Calculated properties

According to SevenNet-0 (machine-learned potential), HfZr3O8 [Amm2] (-3% biaxial strain in the (001) plane) has a volume of 11 Å³ per atom.
According to DFT (LDA), lead sulfide (PbS) [P6<sub>3</sub>/mmc] (starting from the NiAs-type structure) has an elastic Debye temperature of 211.2 K. In experiments on PbS (Fm-3m), the Debye temperature is 229 K (from elastic constants).